HSE06 ΔSCF on r2SCAN+rVV10 geometries run on fluorinated (001)-oriented m-HfO2 slab with 7.6 bridge-bonded F atoms per nm², surface Hf atom (bonded to 4 O and 2 F, and to O of the adsorbate; 1.1 Å below the adsorbate-free surface's top heavy atom) beside intact adsorbed CO2, coverage 0.95 per nm² (remark: its lab check passed, but had no case like this; one of several forms of this termination; the surface is metastable, as it has a lower form; its calibration, in a metal, may not carry over; less sure for a transition metal in a compound) finished: binding energy Eb of the hafnium 4f7/2 level with respect to the vacuum level of the surface without adsorbates (calibrated to one measured line) = 22.83 eV